DFT results

* amorphous InGaZnO4, O atom (bonded to 3 In and 1 Zn; to 2 In and 1 Zn without the defect; 3.21 Å from the defect) at interstitial H (charge -1; as a hydroxyl; nearest metals Zn at 2.3 Å, Zn at 2.5 Å, Zn at 2.6 Å, In at 2.7 Å and Ga at 3.3 Å): LAK on r2SCAN geometries (remark: such values missed their lab check; a learned potential made the glass; it may ionize in a larger cell; metals trap two of the electrons, and in HSE06 such forms are almost never as stable as charge +1) quadrupole coupling C_Q of ¹⁷O 2.48 MHz